Simulation summary

La4Ag3Cu [P4/mmm] / PBEsol / bulk modulus: 58 GPa
Ga2Ca4N [I4_1/amd, no. 141] / r2SCAN (remark: without LO-TO splitting) / highest zone-center phonon frequency: 416 cm-1
hexagonal TbH3O3(0001) slab, 7.0 Å film / HSE06 / largest spin moment on one atom: 5.894 μB
Hf3Co2Ge3 [Cmcm] / r2SCAN / formation energy: -0.6 eV/atom